Computed values

gas-phase dissociative electron attachment e⁻ + ZnMe(GeH3) → Zn(GeH3) + CH3⁻ by ωB97M-V//ωB97X-D3(BJ) (remark: not checked against measurements) => 0 K thermochemical limit for the reaction 2.96 eV